DFT results

Crystal	Case	Theory	Remark	ω_harm (intensity-weighted mean) [cm⁻¹]	Harmonic frequency with H replaced by D [cm⁻¹]
OH-terminated amorphous SiO2 (4.1 OH nm⁻²)	band of the bend of CH bonded to two C and Hf (the 5th highest in wavenumber of 6 such; 2 modes per cell) at the reacting site before the step O-H* + (O)2Hf(C5H5)(NMe2)* → (O)3Hf(C5H5)* + HNMe2 (earlier: HfCp(NMe2)3 binds at O-H and loses NMe2 as HNMe2, then the grafted group loses NMe2 as HNMe2 to another O-H), in-plane cell area of 1.5 nm²	r2SCAN+rVV10	such values missed their lab check in r2SCAN+rVV10; one small patch, and a learned potential made the glass	923	749